Simulation summary

formula  system  method  remark  result
gas-phase reaction NbCl4(NEt2) → NbCl4 + NEt2  -  a collision-limit estimate on r²SCAN-D4//PBE0-D3(BJ)  not checked against measurements  upper-limit estimate of log10(k<sub>∞</sub> / s⁻¹) at T = 200 °C -6.4; upper-limit estimate of log10(k<sub>∞</sub> / s⁻¹) at T = 300 °C -1.8; upper-limit estimate of log10(k<sub>∞</sub> / s⁻¹) at T = 400 °C 1.4
gas-phase reaction CoCp(C4H6) → CoCp + butadiene  C4H6: butadiene  a collision-limit estimate on CCSD(T)//PBE0-D3(BJ)  not checked against measurements; a large T1 diagnostic; the program warned about an electronic state  upper-limit estimate of log10(k<sub>∞</sub> / s⁻¹) at T = 200 °C -15.4; upper-limit estimate of log10(k<sub>∞</sub> / s⁻¹) at T = 300 °C -9.2; upper-limit estimate of log10(k<sub>∞</sub> / s⁻¹) at T = 400 °C -4.9
gas-phase reaction Zr(SiH3)4 → Zr(SiH3)3 + SiH3  -  a collision-limit estimate on r²SCAN-D4//PBE0-D3(BJ)  not checked against measurements  upper-limit estimate of log10(k<sub>∞</sub> / s⁻¹) at T = 200 °C -5.9; upper-limit estimate of log10(k<sub>∞</sub> / s⁻¹) at T = 300 °C -1.8; upper-limit estimate of log10(k<sub>∞</sub> / s⁻¹) at T = 400 °C 1.1
gas-phase reaction [BH2Me]2 → 2 BH2Me  -  a collision-limit estimate on r²SCAN-D4//PBE0-D3(BJ)  not checked against measurements  upper-limit estimate of log10(k<sub>∞</sub> / s⁻¹) at T = 200 °C 3.2; upper-limit estimate of log10(k<sub>∞</sub> / s⁻¹) at T = 300 °C 6.0; upper-limit estimate of log10(k<sub>∞</sub> / s⁻¹) at T = 400 °C 8.0
gas-phase reaction SiCl3(NSi2H6) → SiCl3 + NSi2H6  NSi2H6: disilylamido  a collision-limit estimate on CCSD(T)//PBE0-D3(BJ)  not checked against measurements  upper-limit estimate of log10(k<sub>∞</sub> / s⁻¹) at T = 200 °C -33.8; upper-limit estimate of log10(k<sub>∞</sub> / s⁻¹) at T = 300 °C -24.4; upper-limit estimate of log10(k<sub>∞</sub> / s⁻¹) at T = 400 °C -17.8
the gas-phase reaction SeH(CF3) → SeH + CF3  -  a collision-limit estimate on ωB97M-V//PBE0-D3(BJ)  not checked against measurements  upper-limit estimate of log10(k<sub>∞</sub> / s⁻¹) at T = 200 °C -12.1; upper-limit estimate of log10(k<sub>∞</sub> / s⁻¹) at T = 300 °C -7.0; upper-limit estimate of log10(k<sub>∞</sub> / s⁻¹) at T = 400 °C -3.4
the gas-phase reaction [GaH2(SH)]2 → 2 GaH2(SH)  -  a collision-limit estimate on CCSD(T)//PBE0-D3(BJ)  not checked against measurements  upper-limit estimate of log10(k<sub>∞</sub> / s⁻¹) at T = 200 °C 5.4; upper-limit estimate of log10(k<sub>∞</sub> / s⁻¹) at T = 300 °C 7.8; upper-limit estimate of log10(k<sub>∞</sub> / s⁻¹) at T = 400 °C 9.4
gas-phase reaction IrF → Ir + F  -  a collision-limit estimate on ωB97M(2)//PBE0-D3(BJ)  not checked against measurements; spin-orbit coupling is treated only roughly  upper-limit estimate of log10(k<sub>∞</sub> / s⁻¹) at T = 200 °C -25.9; upper-limit estimate of log10(k<sub>∞</sub> / s⁻¹) at T = 300 °C -18.7; upper-limit estimate of log10(k<sub>∞</sub> / s⁻¹) at T = 400 °C -13.6
gas-phase reaction RhCl3 → RhCl2 + Cl  -  a collision-limit estimate on ωB97M(2)//PBE0-D3(BJ)  not checked against measurements; a ground state's spin is unsure  upper-limit estimate of log10(k<sub>∞</sub> / s⁻¹) at T = 200 °C -7.2; upper-limit estimate of log10(k<sub>∞</sub> / s⁻¹) at T = 300 °C -3.2; upper-limit estimate of log10(k<sub>∞</sub> / s⁻¹) at T = 400 °C -0.3
gas-phase reaction Sc(NMe2)3 → Sc(NMe2)2 + NMe2  -  a collision-limit estimate on ωB97M-V//PBE0-D3(BJ)  not checked against measurements  upper-limit estimate of log10(k<sub>∞</sub> / s⁻¹) at T = 200 °C -20.4; upper-limit estimate of log10(k<sub>∞</sub> / s⁻¹) at T = 300 °C -13.4; upper-limit estimate of log10(k<sub>∞</sub> / s⁻¹) at T = 400 °C -8.4
the gas-phase reaction CoCp(CO)(thf) → CoCp(thf) + CO  thf: tetrahydrofuran  a collision-limit estimate on ωB97M-V//PBE0-D3(BJ)  not checked against measurements; the functionals disagree widely; a ground state's spin is unsure  upper-limit estimate of log10(k<sub>∞</sub> / s⁻¹) at T = 200 °C 5.3; upper-limit estimate of log10(k<sub>∞</sub> / s⁻¹) at T = 300 °C 7.5; upper-limit estimate of log10(k<sub>∞</sub> / s⁻¹) at T = 400 °C 9.1
gas-phase reaction TaCl4I → TaCl3I + Cl  -  a collision-limit estimate on ωB97M(2)//PBE0-D3(BJ)  not checked against measurements  upper-limit estimate of log10(k<sub>∞</sub> / s⁻¹) at T = 200 °C -20.7; upper-limit estimate of log10(k<sub>∞</sub> / s⁻¹) at T = 300 °C -14.1; upper-limit estimate of log10(k<sub>∞</sub> / s⁻¹) at T = 400 °C -9.4
gas-phase reaction MnCp(C2H4)(CO)2 → MnCp(C2H4)(CO) + CO  -  a collision-limit estimate on ωB97M-V//PBE0-D3(BJ)  not checked against measurements; unsure, as CCSD(T) disagrees  upper-limit estimate of log10(k<sub>∞</sub> / s⁻¹) at T = 200 °C 5.1; upper-limit estimate of log10(k<sub>∞</sub> / s⁻¹) at T = 300 °C 7.6; upper-limit estimate of log10(k<sub>∞</sub> / s⁻¹) at T = 400 °C 9.3
the gas-phase reaction Ge(allyl)Me3 → GeMe3 + allyl  -  a collision-limit estimate on ωB97M-V//PBE0-D3(BJ)  not checked against measurements  upper-limit estimate of log10(k<sub>∞</sub> / s⁻¹) at T = 200 °C -11.2; upper-limit estimate of log10(k<sub>∞</sub> / s⁻¹) at T = 300 °C -6.0; upper-limit estimate of log10(k<sub>∞</sub> / s⁻¹) at T = 400 °C -2.3
gas-phase reaction HfH4 → HfH3 + H  -  a collision-limit estimate on PBE0-D3(BJ)  not checked against measurements  upper-limit estimate of log10(k<sub>∞</sub> / s⁻¹) at T = 200 °C -17.9; upper-limit estimate of log10(k<sub>∞</sub> / s⁻¹) at T = 300 °C -11.8; upper-limit estimate of log10(k<sub>∞</sub> / s⁻¹) at T = 400 °C -7.5
gas-phase reaction AlMe2F → AlMeF + Me  -  a collision-limit estimate on ωB97M(2)//PBE0-D3(BJ)  not checked against measurements  upper-limit estimate of log10(k<sub>∞</sub> / s⁻¹) at T = 200 °C -21.2; upper-limit estimate of log10(k<sub>∞</sub> / s⁻¹) at T = 300 °C -14.4; upper-limit estimate of log10(k<sub>∞</sub> / s⁻¹) at T = 400 °C -9.7
gas-phase reaction TiBr(OMe)3 → TiBr(OMe)2 + OMe  -  a collision-limit estimate on r²SCAN-D4//PBE0-D3(BJ)  not checked against measurements  upper-limit estimate of log10(k<sub>∞</sub> / s⁻¹) at T = 200 °C -23.7; upper-limit estimate of log10(k<sub>∞</sub> / s⁻¹) at T = 300 °C -16.0; upper-limit estimate of log10(k<sub>∞</sub> / s⁻¹) at T = 400 °C -10.6
gas-phase reaction PMe → P + Me  -  a collision-limit estimate on PBE0-D3(BJ)  not checked against measurements  upper-limit estimate of log10(k<sub>∞</sub> / s⁻¹) at T = 200 °C -14.7; upper-limit estimate of log10(k<sub>∞</sub> / s⁻¹) at T = 300 °C -9.3; upper-limit estimate of log10(k<sub>∞</sub> / s⁻¹) at T = 400 °C -5.5
gas-phase reaction V(NiPr2)4 → V(NiPr2)3 + NiPr2  -  a collision-limit estimate on PBE0-D3(BJ)  not checked against measurements  upper-limit estimate of log10(k<sub>∞</sub> / s⁻¹) at T = 200 °C 1.5; upper-limit estimate of log10(k<sub>∞</sub> / s⁻¹) at T = 300 °C 5.0; upper-limit estimate of log10(k<sub>∞</sub> / s⁻¹) at T = 400 °C 7.5
gas-phase reaction ZrCl3(OtBu) → ZrCl2(OtBu) + Cl  -  a collision-limit estimate on CCSD(T)//PBE0-D3(BJ)  not checked against measurements  upper-limit estimate of log10(k<sub>∞</sub> / s⁻¹) at T = 200 °C -35.9; upper-limit estimate of log10(k<sub>∞</sub> / s⁻¹) at T = 300 °C -26.6; upper-limit estimate of log10(k<sub>∞</sub> / s⁻¹) at T = 400 °C -20.1
gas-phase reaction RhCp(CO)(PF3) → RhCp(CO) + PF3  -  a collision-limit estimate on ωB97M-V//PBE0-D3(BJ)  not checked against measurements; a ground state's spin is unsure  upper-limit estimate of log10(k<sub>∞</sub> / s⁻¹) at T = 200 °C -5.6; upper-limit estimate of log10(k<sub>∞</sub> / s⁻¹) at T = 300 °C -1.2; upper-limit estimate of log10(k<sub>∞</sub> / s⁻¹) at T = 400 °C 1.8
gas-phase reaction SO2Cl2 → SO2Cl + Cl  -  a collision-limit estimate on CCSD(T)//PBE0-D3(BJ)  not checked against measurements  upper-limit estimate of log10(k<sub>∞</sub> / s⁻¹) at T = 200 °C -9.3; upper-limit estimate of log10(k<sub>∞</sub> / s⁻¹) at T = 300 °C -4.6; upper-limit estimate of log10(k<sub>∞</sub> / s⁻¹) at T = 400 °C -1.3
gas-phase reaction LaCl2(OEt) → LaCl2 + OEt  -  a collision-limit estimate on r²SCAN-D4//PBE0-D3(BJ)  not checked against measurements  upper-limit estimate of log10(k<sub>∞</sub> / s⁻¹) at T = 200 °C -32.8; upper-limit estimate of log10(k<sub>∞</sub> / s⁻¹) at T = 300 °C -23.7; upper-limit estimate of log10(k<sub>∞</sub> / s⁻¹) at T = 400 °C -17.3
gas-phase reaction GaHMe2 → GaHMe + Me  -  a collision-limit estimate on ωB97M(2)//PBE0-D3(BJ)  not checked against measurements  upper-limit estimate of log10(k<sub>∞</sub> / s⁻¹) at T = 200 °C -17.3; upper-limit estimate of log10(k<sub>∞</sub> / s⁻¹) at T = 300 °C -11.1; upper-limit estimate of log10(k<sub>∞</sub> / s⁻¹) at T = 400 °C -6.7
gas-phase reaction BMe2F → BMeF + Me  -  a collision-limit estimate on CCSD(T)//PBE0-D3(BJ)  not checked against measurements  upper-limit estimate of log10(k<sub>∞</sub> / s⁻¹) at T = 200 °C -29.7; upper-limit estimate of log10(k<sub>∞</sub> / s⁻¹) at T = 300 °C -21.3; upper-limit estimate of log10(k<sub>∞</sub> / s⁻¹) at T = 400 °C -15.3
gas-phase reaction GaMe2(acac) → GaMe(acac) + Me  acac: acetylacetonato  a collision-limit estimate on ωB97M(2)//PBE0-D3(BJ)  not checked against measurements  upper-limit estimate of log10(k<sub>∞</sub> / s⁻¹) at T = 200 °C -18.3; upper-limit estimate of log10(k<sub>∞</sub> / s⁻¹) at T = 300 °C -11.9; upper-limit estimate of log10(k<sub>∞</sub> / s⁻¹) at T = 400 °C -7.3
gas-phase reaction Mn(Me-amd)2 → Mn(Me-amd) + Me-amd  Me-amd: N,N'-dimethylacetamidinato  a collision-limit estimate on CCSD(T)//PBE0-D3(BJ)  not checked against measurements; the program warned about an electronic state  upper-limit estimate of log10(k<sub>∞</sub> / s⁻¹) at T = 200 °C -25.0; upper-limit estimate of log10(k<sub>∞</sub> / s⁻¹) at T = 300 °C -17.2; upper-limit estimate of log10(k<sub>∞</sub> / s⁻¹) at T = 400 °C -11.7
gas-phase reaction AlF3(NHMe2) → AlF3 + HNMe2  -  a collision-limit estimate on PBE0-D3(BJ)  not checked against measurements  upper-limit estimate of log10(k<sub>∞</sub> / s⁻¹) at T = 200 °C -2.4; upper-limit estimate of log10(k<sub>∞</sub> / s⁻¹) at T = 300 °C 1.2; upper-limit estimate of log10(k<sub>∞</sub> / s⁻¹) at T = 400 °C 3.7
gas-phase reaction [Lu(OEt)3]2 → 2 Lu(OEt)3  -  a collision-limit estimate on r²SCAN-D4//PBE0-D3(BJ)  not checked against measurements  upper-limit estimate of log10(k<sub>∞</sub> / s⁻¹) at T = 200 °C -9.8; upper-limit estimate of log10(k<sub>∞</sub> / s⁻¹) at T = 300 °C -4.0; upper-limit estimate of log10(k<sub>∞</sub> / s⁻¹) at T = 400 °C 0.2
the gas-phase reaction Cu(hfac)(C2H4) → Cu(hfac) + C2H4  hfac: hexafluoroacetylacetonato  a collision-limit estimate on ωB97M-V//PBE0-D3(BJ)  not checked against measurements  upper-limit estimate of log10(k<sub>∞</sub> / s⁻¹) at T = 200 °C 1.6; upper-limit estimate of log10(k<sub>∞</sub> / s⁻¹) at T = 300 °C 4.5; upper-limit estimate of log10(k<sub>∞</sub> / s⁻¹) at T = 400 °C 6.6
the gas-phase reaction AsMeCl2 → AsCl2 + Me  -  a collision-limit estimate on ωB97M-V//PBE0-D3(BJ)  not checked against measurements  upper-limit estimate of log10(k<sub>∞</sub> / s⁻¹) at T = 200 °C -10.8; upper-limit estimate of log10(k<sub>∞</sub> / s⁻¹) at T = 300 °C -5.8; upper-limit estimate of log10(k<sub>∞</sub> / s⁻¹) at T = 400 °C -2.2
gas-phase reaction GaCl3(CO) → GaCl3 + CO  -  a collision-limit estimate on r²SCAN-D4//PBE0-D3(BJ)  not checked against measurements  upper-limit estimate of log10(k<sub>∞</sub> / s⁻¹) at T = 200 °C 13.0